Simulation summary

Crystal & Case & Functional & Remark & Bulk energy difference ΔE, parent phase minus monoclinic (P21/c) phase [meV per cation] \\
\hline
a free-standing (010) film of 4 cation layers cut from non-polar orthorhombic (Pbcn) ZrO2 & indexed on a 5.0 × 5.6 × 5.2 Å cell, bare & r²SCAN on r²SCAN+rVV10 geometries & not checked against measurements & 125.9 \\